orthorhombic PdBaO₂ [Cmcm, no. 63] by HSE06 → calculated energy band gap 3.41 eV
CaLa3 [Pm-3m] by r2SCAN+rVV10 → E_f 0.09 eV/atom
beta-ZnC₂O₄ by the Bethe-Salpeter equation (on r2SCAN's bands, from G0W0's gap) → calculated lowest dipole-allowed excitonic transition energy (using the G_0W_0 gap) 5.08 eV
tetragonal AuBiPbF₈ [I4̄, no. 82] by G0W0 with spin-orbit coupling → calculated energy band gap 4.95 eV
Sr2Mg7As6 [P-3m1] by r2SCAN+rVV10 → calculated density 3.75 g/cm³, E_hull (compound itself excluded from the hull) 11 meV atom⁻¹, cohesive energy (E_coh) 3.35 eV/atom
orthorhombic NaP [P2₁2₁2₁, no. 19] by r2SCAN → calculated density 2.11 g/cm³, E_hull (compound itself excluded from the hull) -21 meV atom⁻¹, cohesive energy (E_coh) 2.74 eV/atom
CrTh2N3 [Immm] by r2SCAN → calculated density 10.55 g/cm³, E_hull (compound itself excluded from the hull) -83 meV atom⁻¹, cohesive energy (E_coh) 6.57 eV/atom, DOS at EF 0.12 per eV per atom [measured: density 10.623 g/cm³ (U2CrN3 type, X-ray density)]
orthorhombic BiF₃ [Pmmn, no. 59] by r2SCAN → lowest optic-mode frequency ω_opt,min -115 cm^-1
rhombohedral TlCsI₃ [R3̄, no. 148] by r2SCAN+rVV10 → net spin moment 0.00 μB/atom
cubic CuPt₇Zr₄Sc₄ [P4̄3m, no. 215], wavelength: 633, thickness: 10 by PBEsol → lowest of the three principal plasma energies 5.34 eV, intermediate principal plasma energy normalized to the largest 1, spectral reflectance at 633 nm 62 %, −Re(ε)/Im(ε) at a wavelength of 633 nm 0.77, lightness index L* 77, a* (redness/greenness) -1
orthorhombic ZnLi₄As₂ [Pmn2₁, no. 31] by r2SCAN+rVV10 → volume 15.4 Å3/atom
MoAsTeSe [P-3m1] by r2SCAN+D4 (remark: or more) → electron effective mass in the heaviest direction 50 m_e, maximum eigenvalue of the hole effective-mass tensor 50 m_e
rhombohedral Ba₂P [R3̄m, no. 166] by r2SCAN+rVV10 → lowest of the three principal plasma energies 0.93 eV, solar absorptivity of a planar surface 75 %, −Re(ε)/Im(ε) at a wavelength of 633 nm 0.00, spectral reflectance at 633 nm 24 %
SnO2 [C2/m] by LDA → calculated density 6.68 g/cm³ [measured: SnO2 (tetragonal, P42/mnm): density 6.85 g/cm³ (298 K)]
rhombohedral KBO₂ [R3̄c, no. 167] by r2SCAN → E_f -2.47 eV/atom [measured: formation enthalpy -981.6 kJ/mol, or -2.543 eV/atom (298.15 K)]
orthorhombic MgKPO₄ [Pna2₁, no. 33] by r2SCAN+rVV10 → volume 14.5 Å3/atom
tetragonal Li₇O₂BrCl₂ [I4/mmm, no. 139] by HSE06 → calculated direct gap Eg^dir 6.54 eV
CaC2-type LuC₂ by r2SCAN → volume 12.7 Å3/atom
hexagonal Ir₃Ti₂Zr₃H [P6₃/mcm, no. 193] by a learned potential, Reuss's bound at 300 K, on a structure that the potential relaxed and DFT didn't → MLFF Reuss bound on the bulk modulus at room temperature 178.1 GPa
monoclinic SnSrGeSe₃S [P2₁/m, no. 11] by r2SCAN+rVV10 → E_f -0.90 eV/atom
HfMoZn [Imma] by r2SCAN → net spin moment 0.00 μB/atom
monoclinic Y₂CaTe₄ [P2/m, no. 10] by r2SCAN+rVV10 → calculated density 5.05 g/cm³, E_hull (compound itself excluded from the hull) 13 meV atom⁻¹, cohesive energy (E_coh) 4.73 eV/atom
orthorhombic ordered In₀.₅Ga₀.₅Br₂ [Pnna, no. 52] by r2SCAN+rVV10 → E_hull (compound itself excluded from the hull) -8 meV atom⁻¹
SrYbPbH2 [I4mm] by r2SCAN → volume 20.6 Å3/atom